{"formula": "pristine monoclinic HfO2(-111)", "case": "surface O atom (bonded to 3 Hf, and to Hf of the adsorbate; 0.4 Å below the adsorbate-free surface's top heavy atom) beside intact adsorbed HfCl4, 0.76 nm⁻² coverage", "xc": "r2SCAN+rVV10", "remark": "partly dissociated, with a bond stretched by over 18%", "smallest bond length d(O–Hf) [Å]": 2.10, "longest O-Hf bond distance [Å]": 2.56, "O(surface)-Hf(adsorbate) bond distance [Å]": 2.10}